Calculated properties

Crystal  Symmetry  System  Theory  Remark  Surface energy [J m⁻²]  lab value
Pt2Pd8Bi  C2/m  (100) surface, 13.8 Å film  DFT-LDA  doubtful: it includes the strain energy of another functional's geometry  2.56  -
V3B3C  Cmcm, No. 63  (001) surface, slab thickness = 4.4 Å  r²SCAN+D3(BJ)  -  4.15  -
vanadium (V)  Im-3m, No. 229  (001) surface, slab thickness = 8.9 Å  PET-OMat-S (machine-learned potential)  -  2.41  V (bcc, Im-3m): mean surface energy 2.5 J/m²
yttrium rhodium aluminum germanide Y2RhAl4Ge2  I4/mmm, No. 139  (100) surface, slab thickness = 6.2 Å  r2SCAN meta-GGA  -  1.39  -